Calculated properties

With r2SCAN+rVV10, we obtain for monoclinic (P21/c) Hf0.5Zr0.5O2 with Al on 6.25% and Ge on 3.12% of cation sites and compensating vacancies on 1.56% of O sites (0 GPa, Zr15Hf14Al2GeO63 quasirandom supercell, single configuration) a mean BEC of Al of 3.39 e, a mean BEC of Hf of 5.11 e, a mean BEC of Zr of 5.20 e, a mean BEC of Ge of 4.43 e and a mean BEC of O of -2.55 e.

Calculations on yttrium-doped wurtzite AlN (8.33% of cation sites) ((0001) film, equibiaxial strain 0%, one SQS realization, cell contents Al44Y4N48) with r2SCAN+rVV10 yield a mean in-plane Born effective charge of Al (plane normal to c) of 2.55 e, an average Born effective charge of Al, ∥ c of 2.70 e, a mean in-plane Born effective charge of Y (plane normal to c) of 3.20 e, an average Born effective charge of Y, ∥ c of 3.35 e, a mean in-plane Born effective charge of N (plane normal to c) of -2.61 e and an average Born effective charge of N, ∥ c of -2.76 e.

Calculations on cation-deficient wurtzite AlN with 6.25% of cation sites vacant to compensate Hf on 18.8% of cation sites (0 GPa, Al36Hf9N48 quasirandom supercell, single configuration) with r2SCAN+rVV10 yield a mean in-plane Born effective charge of Al (plane normal to c) of 2.62 e, an average Born effective charge of Al, ∥ c of 2.78 e, a mean in-plane Born effective charge of Hf (plane normal to c) of 3.63 e, an average Born effective charge of Hf, ∥ c of 4.25 e, a mean in-plane Born effective charge of N (plane normal to c) of -2.65 e and an average Born effective charge of N, ∥ c of -2.88 e.

With r2SCAN+rVV10, we obtain for lanthanum-doped wurtzite Al0.67Sc0.33N (2.08% of cation sites) (0 GPa, Al31Sc16LaN48 quasirandom supercell, single configuration) a mean in-plane Born effective charge of Al (plane normal to c) of 2.65 e, an average Born effective charge of Al, ∥ c of 2.76 e, a mean in-plane Born effective charge of Sc (plane normal to c) of 3.02 e, an average Born effective charge of Sc, ∥ c of 3.28 e, a mean in-plane Born effective charge of La (plane normal to c) of 3.83 e and an average Born effective charge of La, ∥ c of 3.58 e.

Calculations on wurtzite-type AlN with boron substituted on 8.33% and lanthanum on 8.33% of the cation sites (0 GPa, Al40B4La4N48 quasirandom supercell, single configuration) with r2SCAN+rVV10 yield a mean in-plane Born effective charge of Al (plane normal to c) of 2.60 e, an average Born effective charge of Al, ∥ c of 2.76 e, a mean in-plane Born effective charge of B (plane normal to c) of 2.15 e, an average Born effective charge of B, ∥ c of 2.51 e, a mean in-plane Born effective charge of La (plane normal to c) of 3.83 e and an average Born effective charge of La, ∥ c of 3.76 e.

Calculations on tetragonal (P42/nmc) HfO2 co-doped with 6.25 at.% Al and 6.25 at.% V (cation basis) (0 GPa, Hf28Al2V2O64 quasirandom supercell, single configuration) with r2SCAN+rVV10 (remark: the tetragonal cell is distorted, and is tetragonal only on average) yield a mean BEC of Al of 3.21 e, a mean BEC of Hf of 5.25 e, a mean BEC of V of 4.69 e and a mean BEC of O of -2.54 e.

Calculations on gallium-doped wurtzite Al0.75Sc0.25N (8.33% of cation sites) ((0001) film, equibiaxial strain +2%, one SQS realization, cell contents Al32Sc12Ga4N48) with r2SCAN+rVV10 yield a mean in-plane Born effective charge of Al (plane normal to c) of 2.62 e, an average Born effective charge of Al, ∥ c of 2.77 e, a mean in-plane Born effective charge of Ga (plane normal to c) of 2.68 e, an average Born effective charge of Ga, ∥ c of 2.81 e, a mean in-plane Born effective charge of Sc (plane normal to c) of 2.97 e and an average Born effective charge of Sc, ∥ c of 3.33 e.

With r2SCAN+rVV10, we obtain for wurtzite Al0.67Sc0.33N co-doped with Zn on 4.17% of cation sites and O on 4.17% of anion sites (0 GPa, Al30Sc16Zn2N46O2 quasirandom supercell, single configuration) a mean in-plane Born effective charge of Al (plane normal to c) of 2.64 e, an average Born effective charge of Al, ∥ c of 2.76 e, a mean in-plane Born effective charge of Sc (plane normal to c) of 3.01 e, an average Born effective charge of Sc, ∥ c of 3.34 e, a mean in-plane Born effective charge of Zn (plane normal to c) of 1.86 e and an average Born effective charge of Zn, ∥ c of 1.96 e.

With r2SCAN+rVV10, we obtain for wurtzite AlN with B on 4.17% of the cation sites (stress-free, one quasi-random Al46B2N48 cell) a mean in-plane Born effective charge of Al (plane normal to c) of 2.53 e, an average Born effective charge of Al, ∥ c of 2.69 e, a mean in-plane Born effective charge of B (plane normal to c) of 2.39 e, an average Born effective charge of B, ∥ c of 2.33 e, a mean in-plane Born effective charge of N (plane normal to c) of -2.52 e and an average Born effective charge of N, ∥ c of -2.68 e.

With r2SCAN+rVV10, we obtain for lanthanum-doped wurtzite AlN (16.7% of cation sites) ((0001) film, equibiaxial strain -3%, one SQS realization, cell contents Al40La8N48) a mean in-plane Born effective charge of Al (plane normal to c) of 2.59 e, an average Born effective charge of Al, ∥ c of 2.72 e, a mean in-plane Born effective charge of La (plane normal to c) of 3.84 e, an average Born effective charge of La, ∥ c of 4.07 e, a mean in-plane Born effective charge of N (plane normal to c) of -2.80 e and an average Born effective charge of N, ∥ c of -2.95 e.

Calculations on yttrium-doped wurtzite AlN (16.7% of cation sites) (0 GPa, Al40Y8N48 quasirandom supercell, single configuration) with r2SCAN+rVV10 yield a mean in-plane Born effective charge of Al (plane normal to c) of 2.57 e, an average Born effective charge of Al, ∥ c of 2.70 e, a mean in-plane Born effective charge of Y (plane normal to c) of 3.21 e, an average Born effective charge of Y, ∥ c of 3.41 e, a mean in-plane Born effective charge of N (plane normal to c) of -2.68 e and an average Born effective charge of N, ∥ c of -2.82 e.

With r2SCAN+rVV10, we obtain for gallium-doped wurtzite AlN (16.7% of cation sites) (0 GPa, Al40Ga8N48 quasirandom supercell, single configuration) a mean in-plane Born effective charge of Al (plane normal to c) of 2.54 e, an average Born effective charge of Al, ∥ c of 2.69 e, a mean in-plane Born effective charge of Ga (plane normal to c) of 2.54 e, an average Born effective charge of Ga, ∥ c of 2.69 e, a mean in-plane Born effective charge of N (plane normal to c) of -2.54 e and an average Born effective charge of N, ∥ c of -2.69 e.

Calculations on wurtzite-type AlN with calcium substituted on 8.33% and silicon on 8.33% of the cation sites ((0001) film, equibiaxial strain +3%, one SQS realization, cell contents Al40Ca4Si4N48) with r2SCAN+rVV10 yield a mean in-plane Born effective charge of Al (plane normal to c) of 2.57 e, an average Born effective charge of Al, ∥ c of 2.73 e, a mean in-plane Born effective charge of Ca (plane normal to c) of 2.11 e, an average Born effective charge of Ca, ∥ c of 2.24 e, a mean in-plane Born effective charge of Si (plane normal to c) of 3.11 e and an average Born effective charge of Si, ∥ c of 3.32 e.

With r2SCAN+rVV10, we obtain for cation-deficient wurtzite Al0.75Sc0.25N with 2.08% of cation sites vacant to compensate Zr on 6.25% of cation sites ((0001) film, equibiaxial strain +3%, one SQS realization, cell contents Al32Sc12Zr3N48) a mean in-plane Born effective charge of Al (plane normal to c) of 2.66 e, an average Born effective charge of Al, ∥ c of 2.88 e, a mean in-plane Born effective charge of Sc (plane normal to c) of 2.98 e, an average Born effective charge of Sc, ∥ c of 3.51 e, a mean in-plane Born effective charge of Zr (plane normal to c) of 3.84 e and an average Born effective charge of Zr, ∥ c of 4.71 e.

Calculations on Al-doped m-Hf0.5Zr0.5O2 (P21/c), 12.5 cat% Al, with 3.12% compensating O vacancies (in-plane cell vectors of the polar phase's (001) plane scaled by +2% biaxial strain, own orientation of lowest energy, one special quasi-random Hf14Zr14Al4O62 cell) with r2SCAN+rVV10 yield a mean BEC of Al of 3.40 e, a mean BEC of Hf of 5.09 e, a mean BEC of Zr of 5.12 e and a mean BEC of O of -2.52 e.

Calculations on wurtzite AlN ((0001) film at +2% biaxial strain) with r2SCAN+rVV10 yield a mean in-plane Born effective charge of Al (plane normal to c) of 2.54 e, an average Born effective charge of Al, ∥ c of 2.71 e, a mean in-plane Born effective charge of N (plane normal to c) of -2.54 e and an average Born effective charge of N, ∥ c of -2.71 e.

Calculations on oxygen-doped wurtzite Al0.75Sc0.25N (6.25% of the anion sites) with 2.08% compensating cation vacancies ((0001) film, equibiaxial strain +1%, one SQS realization, cell contents Al35Sc12N45O3) with r2SCAN+rVV10 yield a mean in-plane Born effective charge of Al (plane normal to c) of 2.61 e, an average Born effective charge of Al, ∥ c of 2.73 e, a mean in-plane Born effective charge of Sc (plane normal to c) of 2.99 e, an average Born effective charge of Sc, ∥ c of 3.29 e, a mean in-plane Born effective charge of N (plane normal to c) of -2.69 e and an average Born effective charge of N, ∥ c of -2.81 e.

Calculations on oxygen-doped wurtzite AlN (6.25% of the anion sites) with 2.08% compensating cation vacancies (epitaxial (0001) film, in-plane biaxial strain of +2%, Al47N45O3 supercell) with r2SCAN+rVV10 yield a mean in-plane Born effective charge of Al (plane normal to c) of 2.54 e, an average Born effective charge of Al, ∥ c of 2.71 e, a mean in-plane Born effective charge of N (plane normal to c) of -2.52 e, an average Born effective charge of N, ∥ c of -2.65 e, a mean in-plane Born effective charge of O (plane normal to c) of -2.01 e and an average Born effective charge of O, ∥ c of -2.57 e.

With r2SCAN+rVV10, we obtain for tetragonal (P42/nmc) Hf0.5Zr0.5O2 co-doped with 6.25 at.% Al and 3.12 at.% W (cation basis) (0 GPa, Zr15Hf14Al2WO64 quasirandom supercell, single configuration) (remark: the tetragonal cell is distorted, and is tetragonal only on average; the cell is held, and may deform if free) a mean BEC of Al of 3.25 e, a mean BEC of Hf of 5.26 e, a mean BEC of Zr of 5.34 e, a mean BEC of W of 6.87 e and a mean BEC of O of -2.61 e.

With r2SCAN+rVV10, we obtain for wurtzite-type AlN with zinc substituted on 8.33% and zirconium on 8.33% of the cation sites ((0001) film, equibiaxial strain +1%, one SQS realization, cell contents Al40Zn4Zr4N48) a mean in-plane Born effective charge of Al (plane normal to c) of 2.59 e, an average Born effective charge of Al, ∥ c of 2.75 e, a mean in-plane Born effective charge of Zn (plane normal to c) of 1.83 e, an average Born effective charge of Zn, ∥ c of 2.00 e, a mean in-plane Born effective charge of Zr (plane normal to c) of 3.79 e and an average Born effective charge of Zr, ∥ c of 4.43 e.

Calculations on wurtzite-type AlN with gallium substituted on 8.33% and lutetium on 8.33% of the cation sites (0 GPa, Al40Ga4Lu4N48 quasirandom supercell, single configuration) with r2SCAN+rVV10 yield a mean in-plane Born effective charge of Al (plane normal to c) of 2.57 e, an average Born effective charge of Al, ∥ c of 2.70 e, a mean in-plane Born effective charge of Ga (plane normal to c) of 2.58 e, an average Born effective charge of Ga, ∥ c of 2.74 e, a mean in-plane Born effective charge of Lu (plane normal to c) of 2.81 e and an average Born effective charge of Lu, ∥ c of 3.04 e.

Calculations on neodymium-doped wurtzite AlN (33.3% of cation sites) (0 GPa, Al32Nd16N48 quasirandom supercell, single configuration) with r2SCAN+rVV10 yield a mean in-plane Born effective charge of Al (plane normal to c) of 2.65 e, an average Born effective charge of Al, ∥ c of 2.75 e, a mean in-plane Born effective charge of Nd (plane normal to c) of 3.49 e, an average Born effective charge of Nd, ∥ c of 3.57 e, a mean in-plane Born effective charge of N (plane normal to c) of -2.93 e and an average Born effective charge of N, ∥ c of -3.02 e.

With r2SCAN+rVV10, we obtain for wurtzite AlN co-doped with Mg on 4.17% of cation sites and O on 4.17% of anion sites (0 GPa, Al46Mg2N46O2 quasirandom supercell, single configuration) a mean in-plane Born effective charge of Al (plane normal to c) of 2.53 e, an average Born effective charge of Al, ∥ c of 2.68 e, a mean in-plane Born effective charge of Mg (plane normal to c) of 1.86 e, an average Born effective charge of Mg, ∥ c of 2.06 e, a mean in-plane Born effective charge of N (plane normal to c) of -2.51 e and an average Born effective charge of N, ∥ c of -2.66 e.

With r2SCAN+rVV10, we obtain for monoclinic (P21/c) HfO2 with Al on 6.25% of the cation sites and Ta on 6.25% of the cation sites (clamped to the polar phase's (001) plane at -2% biaxial strain, in its own lowest orientation, one quasi-random Hf28Al2Ta2O64 cell) a mean BEC of Al of 3.48 e, a mean BEC of Hf of 5.13 e, a mean BEC of Ta of 6.21 e and a mean BEC of O of -2.55 e.